DFT results

r2SCAN+rVV10 predicts that CH4 on suspended monolayer hexagonal BN (0.74 intact molecules per nm²) has a q_ads (Bader, net) of 0.00 e and a vacuum level shift ΔE_vac due to adsorption of -0.01 eV. r2SCAN+rVV10 predicts that β-Si3N4(10-10) with 1.5 HF/nm² adsorbed on the bare surface (simulation cell with a 1.32 nm² cross-section parallel to the surface) (remark: a rebuilt layer, which a real surface needn't reach) has an avg. Bader partial charge, added H on 1 N of 0.45 e and an average H–N bond length of added H bonded to 1 N of 1.016 Å. DFT-r2SCAN gives C at the Σ17 (410)[001] symmetric tilt grain boundary in fcc Cu (1.26 solute atoms/nm²) (remark: this method missed its lab check) a segregation energy at the most stable site, relative to the most stable site in bulk Cu (negative = bound) of -1.00 eV. rev-vdW-DF2//r2SCAN+rVV10 gives the reaction AlCl* + F* + HCl(g) → AlCl2* + HF(g) at a top Al atom (originally bonded to 3 N and 3 F) on AlN(0001), with three F for every four top Al atoms (simulation cell with a 1.33 nm² cross-section parallel to the surface) (remark: not checked against measurements; the polar slab has an unscreened field) a ligand-uptake reaction energy of -0.03 eV. DFT-r2SCAN gives an In atom (with a share of the trapped electrons; neighbours O at 2.08, 2.09, 2.24 and 2.29 Å; nearest metal Zn at 2.58 Å; 1.68 Å from the defect) at an O vacancy (charge 0; the missing O was bonded to 3 In and 1 Zn; nearest metals In at 1.7 Å, Zn at 1.8 Å, In at 2.2 Å, In at 3.0 Å and In at 3.3 Å) in In-Zn-O in the amorphous phase (In:Zn at. ratio 2:1) (remark: such values missed their lab check, which had only other elements; a learned potential made the glass; it may ionize in a larger cell) a ¹¹⁵In NQCC (C_Q) of 216 MHz and a η (EFG) of 0.09. r2SCAN on r2SCAN+rVV10 geometries predicts that one triplet O2 molecule in OSG (SiCOH) with one methyl group per Si atom (modeled as Si22C22O33H66) (lowest-energy site in one cell, centered 2.45 Å from the nearest atom of the pristine glass, shortest contact O–H 2.72 Å) (remark: not checked against measurements; the glass is a bond-switching model; the search can miss sites where the gas takes an electron or reacts) has a ΔE_sol (free gas → dissolved state, negative if exothermic) of -0.07 eV. r2SCAN-D4//ωB97X-D3(BJ) gives the gas-phase reaction TiCl4 + cyclo[CH2SiH2CH2SiH2] → Ti(CH2SiH2CH2SiH2Cl)Cl3 (second reactant: a molecular model of a carbosilane ring of two Si; surface modeled: a low-k organosilicate) (remark: not checked against measurements) a heat of reaction ΔH at 298 K of -33.6 kJ mol⁻¹. HSE06 on r2SCAN+rVV10 geometries predicts that layered hexagonal (held flat) AlN with Mg on 25% of the cation sites and Ta on 12.5% of the cation sites (clamped to the wurtzite phase's (0001) plane at +3% biaxial strain, one quasi-random Al30Mg12Ta6N48 cell) (remark: not checked against measurements) has an energy relative to the wz film of 55.0 meV per formula unit. RPBE-D3(0) on r2SCAN+rVV10 geometries gives one H2 molecule on free-standing graphene with a divacancy (remark: r2SCAN+rVV10 missed its lab check on the few such cases measured; the molecule can also react with the sheet) an E_ad at the equilibrium physisorption distance (negative means bound) of -0.058 eV. DFT-r2SCAN predicts that Ge_Al–Si_Al in sapphire (Al2O3) (in the q = 0 charge state) has an average Bader charge of 3 O atoms 1.5 Å from the defect center of -1.63 e, an average Bader charge of 3 O atoms 2.8 Å from the defect center of -1.60 e, an average Bader charge of 2 Al atoms 2.8 Å from the defect center of 2.52 e, an average Bader charge of 3 O atoms 2.9 Å from the defect center of -1.67 e, an average Bader charge of 3 Al atoms 3.0 Å from the defect center of 2.52 e and an average Bader charge of 2 O atoms 4.6 Å from the defect center of -1.67 e. DFT-r2SCAN gives a Zn atom (bonded to 4 O; 3.52 Å from the defect) at interstitial H (charge -1; as H on metal; nearest metals Ga at 1.6 Å, In at 2.2 Å, Zn at 3.5 Å, Zn at 3.8 Å and In at 4.0 Å) in amorphous InGaZnO4 of low density (4.75 g/cm³) (remark: not checked against measurements; a learned potential made the glass; usually not the lowest form at this charge; without the cell's charged background, about 0.2 eV higher per unit of positive charge; with the core hole its sign may differ) a Zn 1s binding energy shift without final-state effects, relative to the Zn average in the defect-free film of 0.15 eV and a defect-induced initial-state shift in the Zn 1s binding energy of the same atom of -0.11 eV. DFT-r2SCAN gives interstitial Li at the inversion domain boundary of the type IDB* on (10-10) in GaN in P63mc (charge +1) (remark: not checked against measurements) a segregation energy for the most stable site in the planar fault, with negative values meaning binding of -0.370 eV. PBE0-D3(BJ)/SMD//B3LYP-D4 with no outer waters and a literature proton hydration energy gives the ionization of [Pb(NH2OH)(H2O)5]²⁺ in water to H⁺ and the conjugate base [Pb(NH2OH)(OH)(H2O)4]⁺ (ligand, in any protonation state: hydroxylamine) (remark: the same calculation in ωB97M-V/SMD missed its lab check; the method's mean absolute error on like measurements is 4.1 log units) an acid dissociation constant (pKa) at 25 °C of 7.6. optB86b-vdW on r2SCAN geometries gives Ag at the N position in N1 Ta1 in P-6m2, #187 (rich limits from the elemental reference phases or the onset of spontaneous vacancy formation, neglecting secondary compound phases) (remark: not checked against measurements; may not be converged with the cell's size) a heat of solution of bulk silver at the Ta-rich limit of 9.66 eV and a heat of solution of bulk silver at the N-rich limit of 12.33 eV. DD-r2SCAN predicts that interstitial Cu in monoclinic HfO2 in P21/c (net spin 1 μB at charge 0 and 0 μB at charge -1) (remark: one charge is never the lowest (negative U); such values missed their lab check) has a vertical luminescence energy for conduction-band electron capture, initial defect charge 0 of 0.34 eV and an E_opt (vertical), electron photoionization to the conduction band from charge -1 of 2.36 eV. optB88-vdW//rev-vdW-DF2 gives CH2C(O)CHC(CH)O* on CO-precovered Rh(111), 6.0 CO nm⁻² (1.01 nm² of surface per periodic cell) (remark: the same calculation in rev-vdW-DF2 missed its lab check on clean surfaces) a formation energy relative to CH4(g), H2O(g) and H2(g) of 5.76 eV and a change in adsorbate binding energy from the clean surface (positive = weakened, negative = strengthened) of 0.29 eV.